{"formula": "AlH3F* + RuF4* → RuHF4* + AlH2F* on Ru(0001)", "xc": "harmonic transition-state theory on RPBE//rev-vdW-DF2", "remark": "only an estimate, as no saddle converged", "log10 of the forward rate coefficient in s⁻¹ per surface site at 200 °C, for unit coverages of the reactants": -6.6, "log10 of the forward rate coefficient in s⁻¹ per surface site at 300 °C, for unit coverages of the reactants": -3.3, "log10 of the forward rate coefficient in s⁻¹ per surface site at 400 °C, for unit coverages of the reactants": -1.0, "log10 of the backward rate constant in site⁻¹ s⁻¹ at 300 °C and unit coverages": -1.0}
{"formula": "reaction Mo(CH2CCH2)Cp(CO)2* → MoCp(CO)2* + CH2CCH2* on Mo(111)", "xc": "harmonic transition-state theory on rev-vdW-DF2", "remark": "this method missed its lab check on barriers", "log10 of the forward rate constant in s⁻¹ at 200 °C": 6.3, "log10 of the forward rate constant in s⁻¹ at 300 °C": 7.5, "log10 of the forward rate constant in s⁻¹ at 400 °C": 8.3, "log10 of the backward rate constant in site⁻¹ s⁻¹ at 300 °C and unit coverages": 4.5}